Computed values

At the r²SCAN+rVV10 level, KSc₂InSe₄ [P2/m, monoclinic] shows a density of 4.58 g/cm³, an energy above competing phases of 14 meV/atom and a cohesive energy of 4.47 eV/atom.

According to r²SCAN+rVV10, Y2MnO2I4 [P-4m2] has a density of 5.14 g/cm³ and a cohesive energy of 4.90 eV/atom.

At the r²SCAN level, LiNbO2 [P63/mmc] shows a density of 5.75 g/cm³, an energy above competing phases of -116 meV/atom and a cohesive energy of 6.03 eV/atom.

At the r²SCAN level, Zr₅RhSb₃ [P6₃/mcm, hexagonal] shows a density of 8.05 g/cm³, an energy above competing phases of 47 meV/atom, a cohesive energy of 5.44 eV/atom and a states at Fermi level of 0.87 per eV per atom.

According to r²SCAN, thortveitite-type Sc₂Ge₂O₇ has a density of 4.20 g/cm³, an energy above competing phases of 10 meV/atom and a cohesive energy of 6.01 eV/atom.

Measurements on Mg2As2O7 (C2/m) find a density of 4.004 g/cm³ (thortveitite type, X-ray density). At the r²SCAN level, thortveitite-type Mg₂As₂O₇ shows a density of 3.97 g/cm³, an energy above competing phases of -3 meV/atom and a cohesive energy of 4.69 eV/atom.

At the r²SCAN level, Tb₂ThC₂F₂ [R3̄m, rhombohedral] shows a density of 8.90 g/cm³ and an energy above competing phases of 22 meV/atom.

At the PBE level, Hf2GeO6 [C2/c] shows a density of 8.75 g/cm³, an energy above competing phases of 76 meV/atom and a cohesive energy of 6.69 eV/atom.